DFT results

| Crystal | Case | Functional | Remark | Result |
|---|---|---|---|---|
| decomposition of an adsorbed EtCp ligand to adsorbed cyclo[C(CHCH₃)CHCHCHCH] and adsorbed H on Ir(211) | - | harmonic transition-state theory on rev-vdW-DF2 | this method missed its lab check on barriers; the barrier may be too low, as DFT didn't follow the whole path | log₁₀ of the forward rate constant kf (s⁻¹) at 200 °C 9.8; log₁₀ of the forward rate constant kf (s⁻¹) at 300 °C 10.3; log₁₀ of the forward rate constant kf (s⁻¹) at 400 °C 10.7; lg(k_rev/s⁻¹) at 300 °C, site-normalised, unit coverages 4.8 |
| scission of surface-bound CHCC into surface-bound CH and C2 on Ni(111) | - | harmonic transition-state theory on r2SCAN+rVV10//rev-vdW-DF2 | the same calculation in rev-vdW-DF2 missed its lab check on barriers | log₁₀ of the forward rate constant kf (s⁻¹) at 200 °C 0.6; log₁₀ of the forward rate constant kf (s⁻¹) at 300 °C 2.8; log₁₀ of the forward rate constant kf (s⁻¹) at 400 °C 4.3; lg(k_rev/s⁻¹) at 300 °C, site-normalised, unit coverages 4.3 |
| Mo(CH₃NCH₂)(a) → Mo(a) + CH₃NCH₂(a) on the (111) face of molybdenum | - | harmonic transition-state theory on rev-vdW-DF2 | this method missed its lab check on barriers | log₁₀ of the forward rate constant kf (s⁻¹) at 200 °C 6.1; log₁₀ of the forward rate constant kf (s⁻¹) at 300 °C 7.4; log₁₀ of the forward rate constant kf (s⁻¹) at 400 °C 8.3; lg(k_rev/s⁻¹) at 300 °C, site-normalised, unit coverages 6.8 |
| reaction Ru(acac)3* + O* → Ru(acac)2* + CH3C(O)2CHC(CH3)O* on Ru(0001) precovered with 5.0 O per nm² | 1.59 nm² cell, acac: acetylacetonate | harmonic transition-state theory on r2SCAN+rVV10//rev-vdW-DF2 | the same calculation in rev-vdW-DF2 missed its lab check on clean surfaces' barriers; the barrier may be far too high, as the path may not begin at the reactant's lowest pose; the barrier may be too low, as DFT didn't follow the whole path; DFT didn't follow the whole path; may be too fast, as any rise to the separated fragments isn't counted | base-10 logarithm of the per-site forward rate constant in s⁻¹ at 200 °C and unit coverages -8.4; base-10 logarithm of the per-site forward rate constant in s⁻¹ at 300 °C and unit coverages -4.7; base-10 logarithm of the per-site forward rate constant in s⁻¹ at 400 °C and unit coverages -2.1 |